Computed values

Formula; Symmetry; System; Theory; Remark; Result
Cs7CuPt4Br8Cl16; Cm; -; HSEsol; -; V/N 32 Å³ per atom
NbV3Re4; I4/mmm; (314) surface plane; r2SCAN; -; surface energy per unit area 3.5 J m-2
Ru3IrGaGe3; R3; -; r2SCAN; -; magnetic moment per atom 0.0 μB per atom
NiCuZn2; P4/mmm; (101) surface plane, spin polarization neglected; r2SCAN; -; work function 4.5 eV
Cu2BeSiTe4; Pmn21; -; r2SCAN+rVV10; -; "elastic shear modulus 32 GPa; elastic modulus (E) 82 GPa"
Tc3H; P63/mmc; -; PBEsol; -; "elastic shear modulus 184 GPa; elastic modulus (E) 464 GPa"
Pd3Pt3Pb2Si; P-62m; (10-10) surface plane, slab: large; the study of adsorption in BEEF-vdW (on RPBE's structures); -; "standard deviation of the oxygen adsorption energy over the BEEF-vdW ensemble 0.22 eV; BEEF-vdW uncertainty in the adsorption energy of OH 0.20 eV; BEEF-vdW ensemble spread of the difference between the O* and OH* binding energies 0.11 eV"
LiSc2Nb6O11; P-3m1; -; r2SCAN; -; E_form -2.8 eV/atom
Ta2Te3Se; Cm; -; r2SCAN+D4; -; "mean surface energy of the equilibrium morphology 0.33 J m-2; dominant facet family's share of the equilibrium crystal shape (ECS) area 39 %; particle flatness (Wulff model) 2.04; Wulff shape elongation 1.18; Wulff shape sphericity Ψ 0.81; E_form (5 nm NP) -0.450 eV/atom"
GdHf6NbO16; P1; -; r2SCAN; -; computed energy gap 3.6 eV
Zn3Sn2Ge5P6; I-43m; -; r2SCAN+rVV10; -; "density 4.68 g cm⁻³; signed distance to the hull of all other phases (positive above) 16 meV per atom; cohesive energy E_c 3.54 eV/atom"
PbHf2O5; P-1; -; r2SCAN; -; compression modulus 113 GPa
Cs7O2Te; I4/mmm; -; r2SCAN+rVV10; -; E_exf 9.0 meV/Å^2
K2Y3BO4N2; R-3m; -; r2SCAN; -; ε_∞ (r2SCAN) 3.59
Y2Ni4Ga3; Cmce; -; r2SCAN; -; compression modulus 123 GPa
CaAu(BF4)F6; P3; -; r2SCAN+rVV10; -; compression modulus 9 GPa
Zr2Ir4ZnAl; I4/mmm; -; r2SCAN; -; "density 13.83 g cm⁻³; cohesive energy E_c 6.46 eV/atom; density of states at the Fermi energy 0.287 per eV per atom"
NaLi3GeO4; I41/a; -; r2SCAN; -; magnetic moment per atom 0.0 μB per atom
Ba2AlNbO6; P63/mmc; -; r2SCAN; -; magnetic moment per atom 0.0 μB per atom
CuAu-ordered InAlAs2; -; -; DD-r2SCANH with spin-orbit coupling; -; DD-r²SCANH direct–fundamental gap difference E_g,dir − E_g 0.00 eV
Ni4Ga3Sb; R3; (10-11) surface plane; r2SCAN; -; r2SCAN molecular adsorption energy of H2 -0.52 eV
Sc4Zr9S24; C2/m; -; r2SCAN+rVV10; -; compression modulus 40 GPa
Pt2Ga3Ge; Pn-3m; interstitial hydrogen; r2SCAN; -; "binding energy of a single interstitial H atom -0.85 eV; volume occupied by a single inserted H atom 6.6 Å^3; change in the cell's net magnetic moment due to a single hydrogen interstitial 0.00 μ_B"
Mg9MnO10; Cmmm; (010) surface; r2SCAN; -; surface energy per unit area 1.0 J m-2
ScTaC2; P63/mmc; -; r2SCAN; -; magnetic moment per atom 0.0 μB per atom
Ni25Si9; P-3; -; r2SCAN; -; "current spin polarization P (majority minus minority) 0.00 %; lowest Drude plasma frequency in any crystal direction 2.00 eV; maximum plasma frequency over all directions 2.47 eV; resistivity × mean free path (ρλ) 19.6 10⁻¹⁶ Ω m²; ρ × λ (best axis) 17.7 10⁻¹⁶ Ω m²; highest ρλ among the transport axes 25.2 10⁻¹⁶ Ω m²"
ZrRu3C; Pm-3m; (100) surface plane; r2SCAN; -; r2SCAN molecular adsorption energy of N2 -2.13 eV
WTeS; Pnnm; -; r2SCAN+rVV10; -; compression modulus 49 GPa
Sr3Al2Mo3O6N6; Ia-3; (100) surface; r2SCAN; may be polar; surface energy per unit area 1.1 J m-2
CuInSiS4; I-4; -; r2SCAN; -; "elastic shear modulus 24 GPa; elastic modulus (E) 61 GPa"
SrNi4O8; R-3m; -; r2SCAN+U; -; "density 4.50 g cm⁻³; signed distance to the hull of all other phases (positive above) 38 meV per atom"
Ti5SiSb3; P63/mcm; -; PBEsol; -; compression modulus 129 GPa